Calculations on cubic BaCaAuSb in No. 216 with r2SCAN+rVV10 yield an electrons per atom (filled shells, Ba 5p) of 6.0, a band centre from the valence band top (filled shells, Ba 5p) of -13.45 eV, an electrons per atom (filled shells, Au 5d) of 9.9, a band centre from the valence band top (filled shells, Au 5d) of -3.81 eV, an electrons per atom (filled shells, Sb 5s) of 1.8 and a band centre from the valence band top (filled shells, Sb 5s) of -8.48 eV.

Calculations on tetragonal NiRhIrPt in No. 99 with r2SCAN yield an electrons per atom (filled shells, Ni 3d) of 8.7, a band centre from the Fermi level (filled shells, Ni 3d) of -2.03 eV, an electrons per atom (filled shells, Rh 4d) of 8.2, a band centre from the Fermi level (filled shells, Rh 4d) of -3.16 eV, an electrons per atom (filled shells, Ir 5d) of 7.8 and a band centre from the Fermi level (filled shells, Ir 5d) of -3.80 eV.

Calculations on Y2Ir3Ga9 in Cmcm with r2SCAN yield an electrons per atom (filled shells, Y 4d) of 2.3, a band centre from the Fermi level (filled shells, Y 4d) of -2.79 eV, an electrons per atom (filled shells, Ir 5d) of 8.0, a band centre from the Fermi level (filled shells, Ir 5d) of -3.04 eV, an electrons per atom (filled shells, Ga 4s) of 1.0 and a band centre from the Fermi level (filled shells, Ga 4s) of -6.91 eV.

With r2SCAN, we obtain for tetragonal NbV₂Mo₃ in No. 123 an electrons per atom (filled shells, Nb 4d) of 4.2, a band centre from the Fermi level (filled shells, Nb 4d) of -2.22 eV, an electrons per atom (filled shells, V 3d) of 3.8, a band centre from the Fermi level (filled shells, V 3d) of -1.57 eV, an electrons per atom (filled shells, Mo 4d) of 5.3 and a band centre from the Fermi level (filled shells, Mo 4d) of -2.10 eV.

With r2SCAN+rVV10, we obtain for monoclinic CsNpSnSe₃ in No. 11 an electrons per atom (filled shells, Cs 5p) of 6.0, a band centre from the valence band top (filled shells, Cs 5p) of -9.59 eV, an electrons per atom (filled shells, Np 6d) of 1.9, an electrons per atom (filled shells, Np 5f) of 4.2, a band centre from the valence band top (filled shells, Np 5f) of -0.70 eV and an electrons per atom (filled shells, Sn 5s) of 1.6.

With r2SCAN+rVV10, we obtain for tetragonal SrAl₂Te₄ in No. 87 an electrons per atom (filled shells, Al 3p) of 1.8, an electrons per atom (filled shells, Te 5s) of 1.7, a band centre from the valence band top (filled shells, Te 5s) of -10.33 eV, an electrons per atom (filled shells, Te 5p) of 4.6 and a band centre from the valence band top (filled shells, Te 5p) of -1.80 eV.

With r2SCAN, we obtain for Sc4Ni2PdZn in R-3m an electrons per atom (filled shells, Zn 3d) of 9.9 and a band centre from the Fermi level (filled shells, Zn 3d) of -7.45 eV.

Calculations on LaAu4Al in Cmmm with r2SCAN yield an electrons per atom (filled shells, La 5d) of 2.2, a band centre from the Fermi level (filled shells, La 5d) of -2.83 eV, an electrons per atom (filled shells, La 4f) of 0.2, a band centre from the Fermi level (filled shells, La 4f) of -2.56 eV, an electrons per atom (filled shells, Au 5d) of 9.6 and a band centre from the Fermi level (filled shells, Au 5d) of -4.95 eV.

With r2SCAN+rVV10, we obtain for triclinic C₁₃H₁₈N₂O₇ in No. 1 an electrons per atom (filled shells, C 2p) of 2.6, a band centre from the valence band top (filled shells, C 2p) of -5.21 eV, an electrons per atom (filled shells, H 1s) of 0.7, a band centre from the valence band top (filled shells, H 1s) of -5.25 eV, an electrons per atom (filled shells, O 2p) of 4.6 and a band centre from the valence band top (filled shells, O 2p) of -3.24 eV.

Calculations on monoclinic ordered YZnIn₀.₅Al₀.₅ in No. 8 with r2SCAN yield an electrons per atom (filled shells, In 5p) of 2.8, a band centre from the Fermi level (filled shells, In 5p) of -2.34 eV, an electrons per atom (filled shells, Al 3p) of 2.7 and a band centre from the Fermi level (filled shells, Al 3p) of -2.35 eV.

With r2SCAN, we obtain for triclinic Ti₄TaBi in No. 2 an electrons per atom (filled shells, Ti 3d) of 2.9, a band centre from the Fermi level (filled shells, Ti 3d) of -1.32 eV, an electrons per atom (filled shells, Ta 5d) of 4.2, a band centre from the Fermi level (filled shells, Ta 5d) of -1.71 eV, an electrons per atom (filled shells, Bi 6s) of 1.7 and a band centre from the Fermi level (filled shells, Bi 6s) of -11.99 eV.

With r2SCAN+U, we obtain for monoclinic K₂CoP₄O₁₂ in No. 9 an electrons per atom (filled shells, K 3p) of 6.0, a band centre from the valence band top (filled shells, K 3p) of -11.58 eV, an electrons per atom (filled shells, Co 3d) of 7.2, a band centre from the valence band top (filled shells, Co 3d) of -2.11 eV, an electrons per atom (filled shells, P 3p) of 1.1 and a band centre from the valence band top (filled shells, P 3p) of -6.37 eV.

Calculations on Nd3Co4Sn13 in Pm-3n with r2SCAN yield an electrons per atom (filled shells, Nd 5d) of 2.4, a band centre from the Fermi level (filled shells, Nd 5d) of -2.83 eV, an electrons per atom (filled shells, Co 3d) of 8.1, a band centre from the Fermi level (filled shells, Co 3d) of -1.64 eV, an electrons per atom (filled shells, Sn 5s) of 1.5 and a band centre from the Fermi level (filled shells, Sn 5s) of -7.28 eV.

Calculations on monoclinic Ba₃SiO in No. 12 with r2SCAN+rVV10 yield an electrons per atom (filled shells, Ba 5p) of 5.9, a band centre from the Fermi level (filled shells, Ba 5p) of -14.02 eV, an electrons per atom (filled shells, Si 3p) of 3.8, a band centre from the Fermi level (filled shells, Si 3p) of -1.46 eV, an electrons per atom (filled shells, O 2p) of 5.3 and a band centre from the Fermi level (filled shells, O 2p) of -3.69 eV.

With r2SCAN, we obtain for orthorhombic Lu(SeO₃)Cl in No. 62 an electrons per atom (filled shells, Lu 5d) of 1.2, a band centre from the valence band top (filled shells, Lu 5d) of -2.74 eV, an electrons per atom (filled shells, Lu 4f) of 14, a band centre from the valence band top (filled shells, Lu 4f) of -2.03 eV, an electrons per atom (filled shells, Se 4p) of 2.1 and a band centre from the valence band top (filled shells, Se 4p) of -4.62 eV.

Calculations on monoclinic Zr₂Ti₄Co₃N₃ in No. 15 with r2SCAN yield an electrons per atom (filled shells, Zr 4d) of 2.9, a band centre from the Fermi level (filled shells, Zr 4d) of -2.56 eV, an electrons per atom (filled shells, Ti 3d) of 2.7, a band centre from the Fermi level (filled shells, Ti 3d) of -2.64 eV, an electrons per atom (filled shells, Co 3d) of 7.8 and a band centre from the Fermi level (filled shells, Co 3d) of -2.19 eV.